Computed values

| formula | space group | case | theory | electronic DOS in a window of about ±0.4 eV centered on the Fermi energy [states/eV per atom] |
|---|---|---|---|---|
| SnHfNb2S8 | P2/m | Sn_Nb (q = 0) defect (site 1 of 2), 24-atom supercell | HSE03 | 0.322 |